Q: What does HSE06 on r²SCAN geometries give for an O atom (bonded to 3 In at 2.08 to 2.18 Å) in amorphous indium zinc oxide with an atomic In:Zn ratio of 2:1 (defect-free quenched configuration #4) (remark: such values missed their lab check; a learned potential made the glass)?
A: The quadrupole coupling C_Q of ¹⁷O is 4.71 MHz.

Task: estimate the DFT-r2SCAN result for the Cl-H complex (off-center substitutional Cl at the Ru site, interstitial H) in Ru (space group No. 194) (96-site supercell, 4.85 Å apart, sharing no host neighbours, Cl beside 3 Ru, H beside 6 Ru).
Answer: shortest H-Ru distance 1.90 Å

Q: What does RPBE//rev-vdW-DF2 give for IrH(CO)4(ads) → Ir(CO)4(ads) + H(ads) on Ir(111) at a NH precoverage of 5.8 nm⁻² (slab area 1.03 × 10⁻¹⁴ cm² per cell) (remark: the layer rearranges into a higher form than its reference, and a lower one may exist)?
A: The energy of the transition state relative to the gas-phase reactant is -0.60 eV.

Q: What does LAK with a full core hole on r²SCAN geometries give for an O atom (neighbours Zn at 1.89 Å (which has 3 O), Zn at 1.99 Å (4 O), In at 2.16 Å (4 O), In at 2.28 Å (6 O); 2.69 Å from the defect) at an O vacancy (charge 0; the missing O was bonded to 2 In and 2 Zn; nearest metals Zn at 1.6 Å, In at 1.9 Å, In at 2.2 Å, Zn at 2.4 Å and In at 3.5 Å) in amorphous 2:1:1 indium-gallium-zinc oxide (remark: such values missed their lab check; a learned potential made the glass)?
A: The shift of the onset of the O K-edge absorption (relative to the same atom without the defect) is -0.74 eV and the shift of the centroid of the O K-edge absorption (relative to the same atom without the defect) is -0.10 eV.

Q: What does r²SCAN on HSE06 geometries give for the complex formed by Ga replacing Al and Ti replacing Al in w-aluminum nitride (charge 0, spin 1/2, about C1 symmetry, nucleus: N with 2 Al at 1.87 Å, 1 Ga at 1.93 Å and 1 Ti at 2.05 Å, 2.05 Å from the atom with the most spin) (remark: in a test radical the isotropic part was over 25% off the all-electron value)?
A: The isotropic ¹⁴N hyperfine coupling a is -1.91 MHz and the axial ¹⁴N hyperfine coupling b (A∥ = a + 2b) is 0.94 MHz.

Task: estimate the DFT-r2SCAN result for a Zn atom (bonded to 3 O; to 4 O without the defect; 2.71 Å from the defect) at an O vacancy (charge 0; the missing O was bonded to 1 In and 3 Zn; nearest metals Zn at 1.7 Å, In at 2.4 Å, Zn at 2.4 Å, Zn at 2.7 Å and Zn at 3.0 Å) in amorphous In-Zn oxide (In:Zn = 1:2) (remark: such values missed their lab check; a learned potential made the glass).
Answer: quadrupole coupling C_Q of ⁶⁷Zn 54.4 MHz and field-gradient asymmetry η 0.15

Task: estimate the DFT-r2SCAN result for an In atom (bonded to 6 O; to 5 O without the defect; 2.70 Å from the defect) at interstitial H (charge -1; as a hydroxyl; nearest metals Zn at 2.4 Å, Zn at 2.5 Å, In at 2.7 Å, In at 3.0 Å and Zn at 3.1 Å) in amorphous 5:1:3 indium-gallium-zinc oxide (remark: not checked against measurements; a learned potential made the glass; it may ionize in a larger cell; metals trap two of the electrons, and in HSE06 such forms are almost never as stable as charge +1; without the cell's charged background, about 0.2 eV higher per unit of positive charge; with the core hole its sign may differ).
Answer: initial-state In 1s binding-energy shift (relative to its element's mean in the defect-free film) -0.12 eV and initial-state In 1s binding-energy shift (relative to the same atom without the defect) 0.19 eV

Q: What does DFT-HSE06 give for missing oxygen atom in amorphous In-W oxide with an In-to-W atomic ratio of 14:1 (E_F at the CBM, referenced to ½O2) (remark: a learned potential made the glass; not checked against measurements; single trapped electrons weren't searched, and may be lower in hybrids; some of its traps are shallow in r2SCAN, and may ionise in a larger cell; at some sites another trap is over 1 eV lower)?
A: The standard deviation over sites of the formation energy (charge 0) is 0.82 eV.

Q: What does DFT-r2SCAN give for Rh replacing Mo in molybdenum monocarbide (MoC) (space group P-6m2, #187) (remark: not checked against measurements)?
A: The solution energy (against bulk Rh and bulk Mo) is 1.81 eV.

Task: estimate the harmonic transition-state theory on r²SCAN+rVV10//rev-vdW-DF2 result for the surface reaction CHCHCCCHCHCCH_ads → CHCCHCHCC_ads + C2H2_ads over Rh(100) (remark: the same calculation in rev-vdW-DF2 missed its lab check on barriers).
Answer: log10 of the forward rate constant in s⁻¹ (200 °C) 2.9, log10 of the forward rate constant in s⁻¹ (300 °C) 4.8, log10 of the forward rate constant in s⁻¹ (400 °C) 6.1 and log10 of the backward rate constant in s⁻¹ (300 °C, per site at unit coverages) -1.7

Q: What does r²SCAN+rVV10 give for a bilayer of α-In2Se3-type In2S3 (fourfold side down) on α-In2Se3-type In2S3 (fourfold side up) sliding from AcBbA BcCaB to AcBbA CaAbC stacking (P = 8 GPa along the layer normal, ABC notation starting at the bottom, uppercase for anion sites) (remark: not checked against measurements; a layer's own planes slip at some shifts, so it may keep its form only by symmetry)?
A: The lattice constant (fixed at the lone layer's) is 3.868 Å, the change in the electrostatic potential step (vacuum above minus below) is -118.3 mV and the switchable 2D polarization (half the magnitude of the change in the vertical dipole per area) is 0.524 pC/m.

Q: What does LAK on r²SCAN geometries give for an In atom (bonded to 5 O and 1 H; to 6 O without the defect; 1.86 Å from the defect) at an O vacancy holding one H (charge -1; as H on metal; the missing O was bonded to 1 In and 2 Ga; nearest metals Ga at 1.3 Å, Ga at 1.8 Å, In at 2.4 Å, Ga at 3.1 Å and Ga at 3.6 Å) in amorphous indium gallium oxide with an atomic In:Ga ratio of 1:5 (remark: such values missed their lab check, which had only other elements; a learned potential made the glass; the structure isn't a minimum in HSE06; it may ionize in a larger cell; metals trap two of the electrons, and in HSE06 such forms are almost never as stable as charge +1; the sign means little, as η is near 1)?
A: The quadrupole coupling C_Q of ¹¹⁵In is -210 MHz.

Q: What does DFT-HSE06 give for Cu on La's site in hexagonal La2O3 (space group P-3m1) (charge +1, spin 1/2, about C1 symmetry, nucleus: La with 7 O at 2.26 to 2.80 Å, 2.75 Å from the atom with the most spin) (remark: a lower, rearranged state exists; the isotropic part lacks core polarization)?
A: The principal ¹³⁹La hyperfine value (smallest in size) is -10.9 MHz, the principal ¹³⁹La hyperfine value (middle in size) is -12.6 MHz and the principal ¹³⁹La hyperfine value (largest in size) is -16.3 MHz.

Q: What does DFT-r2SCAN give for an O atom (bonded to 4 Ga; 2.73 Å from the defect) at an O vacancy (charge +2; the missing O was bonded to 1 In and 2 Ga; nearest metals Ga at 1.7 Å, Ga at 2.0 Å, In at 2.5 Å, Ga at 3.0 Å and Ga at 3.0 Å) in amorphous In-Ga oxide (In:Ga = 1:2) (remark: such values missed their lab check; a learned potential made the glass)?
A: The quadrupole coupling C_Q of ¹⁷O is -3.04 MHz and the field-gradient asymmetry η is 0.83.

Q: What does r²SCAN+rVV10 give for MoF6 on clean Cu(100) (adsorbed without dissociation, 0.99/nm²)?
A: The deformation energy of the surface is 0.08 eV, the deformation energy of the adsorbate is 1.36 eV, the interaction energy of the deformed adsorbate and surface is -3.40 eV and the nonlocal dispersion term of the adsorption energy is -0.33 eV.

Task: estimate the r²SCAN+rVV10 result for the band of the O-H stretch of OH bonded to three Hf (one mode per cell) at the reacting site before the step O-H* + O-HfCl3* → (O)2HfCl2* + HCl (earlier: HfCl4 binds at O-H and loses Cl as HCl; one surface proton had also moved) on hydroxylated monoclinic HfO2(001), with 7.6 bridging OH per nm² (1.1 nm² cell) (remark: not checked against measurements).
Answer: infrared intensity (per cell, field normal to the surface) 0.9 km/mol

Q: What does PBEsol ΔSCF on r²SCAN+rVV10 geometries give for a Cl atom (in CH3AlCl; bonded to Al, and to Ga of the surface) of reacted AlMe2Cl (split into CH3AlCl (on Ga and O) and CH3 (on Ga)) on pristine β-Ga2O3(010) (θ = 0.73 nm⁻²) (remark: its lab check passed, but had no case like this; the surface is metastable, as it has a lower form; other products may be lower)?
A: The core-level Cl 2p3/2 binding energy (from the vacuum level of the adsorbate-free surface, calibrated to one measured line) is 205.82 eV.

Task: estimate the r²SCAN+rVV10 result for an oxygen vacancy near the a-SiO2/β-Ga2O3(-201) interface (0.4 Å into the amorphous SiO2 from interface 1, total charge 0, reaction: the O vacancy + H2 → 2 H on its cations) (remark: one path at one site in one model; not checked against measurements).
Answer: forward barrier 0.44 eV, reverse barrier 2.94 eV and reaction energy (final less initial state) -2.50 eV

Task: estimate the optB88-vdW//rev-vdW-DF2 result for CH3CH2CH2CH3* dissociation to CH3CH2CH2CH2* + H* on the RuAl(110) surface exposing both Al and Ru (remark: the same calculation in rev-vdW-DF2 missed its lab check).
Answer: activation barrier from the adsorbed reactant 0.74 eV and energy of the transition state relative to the gas-phase reactant 0.04 eV

Q: What does RPBE//rev-vdW-DF2 give for SiCl3CH3* → SiCl2CH3* + Cl* on the Ni/Si-terminated NiSi(010) surface (lattice parameters b < a < c) (remark: not checked against measurements)?
A: The reaction energy (each species adsorbed separately) is -0.68 eV.

Task: estimate the DFT-HSE06 result for O_i close to the Ge(001)–Al2O3 boundary (0.6 Å into the Ge from interface 2, the lower (001) face of Ge against Al2O3, bonded to 2 Ge at charge 0, bonded to 1 Al + 2 Ge at charge -2) (remark: one site in one model; shallow levels aren't counted).
Answer: stable charge across the gap of Ge 0.00 e

Task: estimate the B3LYP-D4/C-PCM result for the aqueous cleavage of the Sc-N bond of ScF2(H2O)-NHSc(OH)2(H2O) (a cluster model of ScN) by H3PO4 (3 further explicit waters, etchant at 1 mol/L, a path on which the metal first binds the new group) (remark: this method missed its lab check; the metal has fewer neighbors than in many solids, so may react far more easily than its film; the metal may hold too few waters; ωB97M-V's barriers on metals are below measured ones; forms with a further bridge, which can be much lower, were left out).
Answer: Gibbs energy rise at 25 °C (between the two points that set ωB97M-V's barrier) 57.1 kJ/mol

Q: What does B3LYP-D4/C-PCM with no outer waters give for [Ga(C2O4)3]3- (solvent: water) (octahedral, singlet, ligand bound by 6 carboxyl O; ligand, in any protonation state: oxalate)?
A: The bond length from Ga to the ligand's carboxyl O is 1.992 Å.

Q: What does r²SCAN ΔSCF on r²SCAN+rVV10 geometries give for an F atom (bonded to 2 Zn of the surface) of reacted ClF3 (split into ClF2 (on O and Zn) and F (on Zn)) on fluorinated wurtzite ZnO(10-10), with 11.9 F per nm² (coverage 0.75 per nm²) (remark: its lab check passed, but had no case like this; the surface is metastable, as it has a lower form; other products may be lower)?
A: The core-level F 1s binding energy (from the vacuum level of the adsorbate-free surface, calibrated to one measured line) is 691.28 eV.

Task: estimate the r²SCAN-D4/SMD//B3LYP-D4 result for the aqueous oxidation of the Si-Si bond of SiF3-SiH3 (a cluster model of silicon) by H2O2 with HCl (3 further explicit waters, etchant at 1 mol/L, its parts already together, multistep oxidation) (remark: this method missed its lab check; the change with temperature is unreliable).
Answer: log10 of the Eyring rate per bond in s⁻¹ (80 °C, 1 mol/L of preassociated etchant) 5.9

Task: estimate the rev-vdW-DF2 result for solid AlCe(OtBu)7 (molecular crystal, space group R3, 1 formula unit per primitive cell).
Answer: mean Al-O bond length 1.764 Å, mean Ce-O bond length 2.333 Å, mean bridged Al-Ce distance 3.022 Å, shortest intermolecular H-H contact 2.31 Å, shortest intermolecular C-H contact 2.89 Å and shortest intermolecular C-C contact 3.80 Å

Task: estimate the DFT-r2SCAN result for an O atom (bonded to 3 In and 1 Zn at 2.02 to 2.44 Å) in amorphous indium zinc oxide with an atomic In:Zn ratio of 1:1 (defect-free quenched configuration #7) (remark: such values missed their lab check; a learned potential made the glass).
Answer: quadrupole coupling C_Q of ¹⁷O 2.94 MHz and field-gradient asymmetry η 0.33

Q: What does rev-vdW-DF2 on r²SCAN+rVV10 geometries give for one Kr atom in non-crystalline Ta2O5 (deepest energy well in a single cell, centered 3.22 Å from the closest atom of the undisturbed matrix, with a closest contact of 3.25 Å between Kr and O) (remark: not checked against measurements; a learned potential made the glass)?
A: The solution energy (from the free gas, negative if bound) is -0.28 eV.

Q: What does DFT-HSE06 give for the complex formed by Ga replacing Mg and Ga replacing Mg in rock-salt magnesium oxide (charge +1, spin 1/2, about C2v symmetry, nucleus: O with 1 Ga at 2.03 Å and 5 Mg at 2.12 to 2.20 Å, 3.67 Å from the atom with the most spin, mean of 2 alike) (remark: this charge is never the stable one)?
A: The principal ¹⁷O hyperfine value (smallest in size) is -9.26 MHz, the principal ¹⁷O hyperfine value (middle in size) is -9.29 MHz, the principal ¹⁷O hyperfine value (largest in size) is -10.4 MHz and the core-polarization part of the isotropic ¹⁷O hyperfine coupling is -0.11 MHz.

Task: estimate the LAK on r²SCAN geometries result for an In atom (bonded to 4 O; to 5 O without the defect; 2.33 Å from the defect) at an O vacancy holding one H (charge +1; as H on metal; the missing O was bonded to 1 In, 1 Ga and 1 Zn; nearest metals Ga at 1.8 Å, Zn at 1.9 Å, In at 2.3 Å, Ga at 3.2 Å and Ga at 3.5 Å) in amorphous 3:2:1 indium-gallium-zinc oxide (remark: such values missed their lab check, which had only other elements; a learned potential made the glass).
Answer: quadrupole coupling C_Q of ¹¹⁵In -207 MHz

Q: What does r²SCAN + T-matrix give for a Pt substitutional in diamond cubic silicon (space group Fd-3m, #227) (defect charge +1, spin magnetic moment 1 μ_B) (remark: not checked against measurements; leaves out scattering by the defect's spin or reorientation; rough, as its electronic state depends on the k-points)?
A: The lowest resonant phonon-scattering frequency (sharp or broad, from the scattering phase shifts) is 1.8 THz.

Q: What does DFT-HSE06 give for N-vacancy defect near the interface between Si3N4 and Si(111) (layer: amorphous Si3N4, distance from interface 1: 1.2 Å, bonded atoms: 3 Si) (remark: one site in one model)?
A: The net spin moment (charge state -1) is 0.00 μB and the shortest distance across the vacancy, Si-Si (charge state -1) is 2.63 Å.